Compound	Space group	System	Theory	Remark	Result
rhombohedral Rb3AuSe2	No. 167	recoil-free γ-ray resonance absorption by gold-197	r2SCAN+rVV10	-	Au quadrupole splitting -5.72 mm/s; principal component of the electric field gradient at the gold site -53.9 ×10²¹ V/m²; η_Q(Au) 0.00
C18H16N14O2Zn	P-1	-	r2SCAN+rVV10 and r2SCAN	-	electron effective mass including polaronic renormalisation 7.8 mₑ
Ta6MoFe	I4/mmm	-	r²SCAN	-	mean spins by Hirshfeld partitioning (Fe) 1.59 μB
Co3Hf/a-SiO2	-	-	r²SCAN	a learned potential made the glass	ideal work of separation with unrelaxed surfaces 1.791 J/m2